Computed values

DFT-LDA gives Al3BP3As (space group Pmm2) (remark: doubtful) an electron effective mass of 0.31 m_e.
DFT (r2SCAN) gives InBAl6N8 (space group P3m1) an electron effective mass of 0.49 m_e.
hybrid DFT (HSE06) predicts that Al5P2As2Sb (space group R3m) has an electron effective mass of 0.32 m_e.
DFT (r2SCAN) gives Ag2TiCl6 (space group R-3) (remark: doubtful) an electron effective mass of 2.02 m_e.
TASK predicts that Li2InGaSe4 (space group I-4) has an electron effective mass of 0.39 m_e.
DFT (PBEsol) predicts that CdSnSeO6 (space group P312) has an electron effective mass of 0.22 m_e.
WC predicts that LiTaO2 (space group P63/mmc) (remark: doubtful) has an electron effective mass of 1.41 m_e.
optB88-vdW gives SrCuBiTe3 (space group P21/m) an electron effective mass of 0.22 m_e.